DFT results

amorphous N38H30B17Si15 at 1.950 g/cm³ was studied in r²SCAN+rVV10 (remark: a learned potential made the glass), where its electronic dielectric constant equals 3.27 and its static dielectric constant equals 5.28.
Within HSE06, Cr on Ti's site in amorphous TiO2 (mean over sites) (remark: this method missed its lab check; a learned potential made the glass) is found to have a vertical level above valence band (charge 0 to +1) of 0.41 eV, a vertical level below conduction band (charge 0 to +1) of 3.83 eV, a vertical level above valence band (charge 0 to -1) of 3.38 eV, a vertical level below conduction band (charge 0 to -1) of 0.86 eV, a vertical level above valence band (charge -1 to 0) of 0.84 eV and a vertical level below conduction band (charge -1 to 0) of 3.40 eV.